Simulation summary

HSE06 gives Ca4SeTe3 (Cmmm, #65) a calculated minimum vertical band gap of 2.363 eV.
HSE06 gives AsIn4N3 (P3m1, #156) (-3.6% strain along [0001], no Poisson relaxation) a calculated bandgap energy of 0.00 eV.